Simulation summary

[hybrid DFT (HSE06)] ordered Cs₂TlRhBr₀.₅Cl₅.₅ (space group Pm, #6), two solute atoms near each other: shortest Br–Br distance = 3.488 Å